## CuLaSi3Sr (Fmmm)
DFT (r2SCAN) results
mean atomic volume: 22.0 Å³/atom

## CeLiNp2Se4 (P2/m)
DFT (r2SCAN) results
mean atomic volume: 25.9 Å³/atom